Calculated properties

Ti at the Σ17 (410)[001] symmetric tilt grain boundary in fcc Cu, 1.26 solute atoms per nm²
functional: r²SCAN
remark: this method missed its lab check
strongest-binding-site segregation energy, relative to the most stable site in bulk Cu (negative if bound): -0.84 eV